Calculated properties

When the reaction HfCp(NMe2)3 → C11H22HfN3* + H* (by C-H scission; HfCp(NMe2)3 = (cyclopentadienyl)tris(dimethylamido)hafnium) at a full inhibitor layer of hexafluoroacetylacetone (enol) (bound by Hhfac → C5HO2F6* + ½ H2; 2.5 per nm²) on clean Ru(0001) (1.57 nm² periodic slab model) is calculated with r²SCAN+rVV10 (remark: an unconfirmed saddle; the inhibitors move aside, over an unknown barrier), the Bader charge of the reacting Ru atom at the transition state is 0.01 e, the Bader charge of the reacting C atom at the transition state is 0.57 e and the Bader charge of the reacting H atom at the transition state is -0.14 e.